Task: estimate the HISS result for the (010) surface of Ru3CuAl8 [Immm] (12.5 Å film) (remark: doubtful: it includes the strain energy of another functional's geometry).
Answer: surface energy σ 1.70 J/m2

Q: What does PBEsol give for the (100) surface of Ca6Mg5Al [Immm] (8.2 Å film)?
A: The surface energy σ is 0.68 J/m2.

Task: estimate the HSE06 result for an ultrathin sheet of ordered W0.75Mo0.25STe [Cm] (2 ML).
Answer: valence band maximum below the vacuum level 5.34 eV

Q: What does PBEsol give for the (100) surface of AlTaB [Cmcm] (4.9 Å thick layer)?
A: The density of states within about 0.2 eV of the Fermi energy is 0.653 states/eV per atom.